DFT results

LAK on r2SCAN geometries gives a Zn atom (bonded to 4 O; to 5 O without the defect; 3.92 Å from the defect) at an O vacancy (charge 0; the missing O was bonded to 2 Ga and 1 Zn; nearest metals Ga at 1.5 Å, Ga at 1.5 Å, Zn at 2.1 Å, Zn at 3.0 Å and Zn at 3.4 Å) in amorphous Ga-Zn oxide (Ga:Zn = 1:5) (remark: such values missed their lab check; a learned potential made the glass) a nuclear quadrupole coupling constant C_Q of ⁶⁷Zn of -33.7 MHz.